Simulation summary

With PET-MAD-S 1.6 (machine-learned potential), we obtain for the (010) facet of InBiSe₃ (Pnma, No. 62) (8.2 Å film) a surface energy of 0.30 J/m².

Calculations on the (001) facet of Co₅Se₈ (F4̄3m, No. 216) (9.7 Å film) with GGA-PBEsol yield a surface energy of 0.47 J/m².